First-principles data

r²SCAN+rVV10 gives a wurtzite Al0.67Sc0.33N(0001) film sandwiched between Ti-terminated TiN(111) electrodes under short-circuit conditions (8 cation planes thick, ordered alloy with zigzag chains of the rarer cation, rock-salt TiN strained to fit the film, single domain, with Al in place of the metal of the electrode's first plane at its top interface, polarized away from the top interface, planes counted from the interface that the polarization points away from) (remark: not checked against measurements; the electrode is strained by up to 5.6%; an interface reacted) an average cation Bader charge in cation layer 1 of 1.35 e, an average cation Bader charge in cation layer 2 of 2.19 e, an average cation Bader charge in cation layer 3 of 2.23 e, an average cation Bader charge in cation layer 4 of 2.23 e, an average cation Bader charge in cation layer 5 of 2.23 e and an average cation Bader charge in cation layer 6 of 2.23 e.
r²SCAN+rVV10 predicts that a short-circuited Ir(111)/Hf0.5Zr0.5O2(111)/Ir(111) capacitor with the film in the ferroelectric Pca2_1 phase (6 cation planes thick, ordered alloy, fcc Ir strained to fit the film, abrupt single-domain model, polarization counted from cubic fluorite, with 1/2 O removed for each outermost cation at its top interface, polarized toward the top interface, planes counted from the interface that the polarization points away from) (remark: not checked against measurements) has an average cation Bader charge in cation layer 1 of 2.60 e, an average cation Bader charge in cation layer 2 of 2.67 e, an average cation Bader charge in cation layer 3 of 2.67 e, an average cation Bader charge in cation layer 4 of 2.67 e, an average cation Bader charge in cation layer 5 of 2.67 e and an average cation Bader charge in cation layer 6 of 2.39 e.